Compound	Symmetry	Case	Theory	Remark	Result
tetragonal PdPtNb$_2$	P4/mmm	-	r2SCAN	doubtful	mean magnitude of the group velocity on the Fermi surface 5.231 10⁵ m/s
tetragonal LaMg	P4/nmm	-	LDA	doubtful	mean magnitude of the group velocity on the Fermi surface 3.710 10⁵ m/s
ZrAuSn2	P4/mmm	on the lattice of ZrAuGe2	r2SCAN	doubtful	mean magnitude of the group velocity on the Fermi surface 5.727 10⁵ m/s
Ag2AuIn	F-43m	-	PBEsol+D3	doubtful	mean magnitude of the group velocity on the Fermi surface 12.99 10⁵ m/s
TaZnSi2	P4/mmm	on the lattice of TaZnAl2	WC	doubtful	mean magnitude of the group velocity on the Fermi surface 5.204 10⁵ m/s
monoclinic ZnNb	P2$_1$/m	-	optB88-vdW	doubtful	mean magnitude of the group velocity on the Fermi surface 3.203 10⁵ m/s
tetragonal Rh$_2$ZrSc	P4/mmm	-	LDA	doubtful	mean magnitude of the group velocity on the Fermi surface 3.890 10⁵ m/s
orthorhombic ordered HfSi$_{0.5}$Ge$_{0.5}$	Amm2	fixed Ti$_2$SiGe cell	r2SCAN	doubtful	mean magnitude of the group velocity on the Fermi surface 5.519 10⁵ m/s
monoclinic AuTa	P2$_1$/m	fixed VAu cell	AM05	-	mean magnitude of the group velocity on the Fermi surface 5.322 10⁵ m/s
tetragonal SnAgCa$_2$	P4/mmm	-	OFR2	doubtful	mean magnitude of the group velocity on the Fermi surface 7.075 10⁵ m/s
hexagonal NiBa	P6$_3$/mmc	-	HSE03	doubtful	mean magnitude of the group velocity on the Fermi surface 3.881 10⁵ m/s
tetragonal Ga$_2$InAu	P4/mmm	fixed AuInSn$_2$ cell	WC	doubtful	mean magnitude of the group velocity on the Fermi surface 8.011 10⁵ m/s
trigonal PbAuAs	P3m1	-	LDA+SOC	doubtful	mean magnitude of the group velocity on the Fermi surface 8.722 10⁵ m/s
trigonal BaSi2	P-3m1	at 4 GPa	HSE06	-	mean magnitude of the group velocity on the Fermi surface 6.196 10⁵ m/s
hexagonal close-packed palladium	-	-	vdW-DF-cx	doubtful	mean magnitude of the group velocity on the Fermi surface 2.255 10⁵ m/s
monoclinic SnIn$_2$Ag	Cm	-	PBEsol	-	mean magnitude of the group velocity on the Fermi surface 9.456 10⁵ m/s; Drude plasma energy ħω_p averaged over directions 8.497 eV; (ρλ)_avg over directions 8.466 10⁻¹⁶ Ω m²